Simulation summary

Formula & Space group & Theory & Cell volume per atom [Å3/atom] \\
\hline
L12 LiAl3 & - & PET-MAD-S 1.6 (machine-learned potential) & 16 \\
triclinic WTiSi4 & P-1 & MACE-MPA-0 (machine-learned potential) & 14 \\